DFT results

When tetragonal BaPb2S3 in I4/mmm, #139 is calculated with r2SCAN+rVV10, the volume is 28.4 Å³ per atom.
When tetragonal Zn2SbI in P-4m2, #115 is calculated with r2SCAN+rVV10, the density is 5.21 g/cm³, the energy above competing phases is 45 meV/atom and the cohesive energy is 2.14 eV/atom.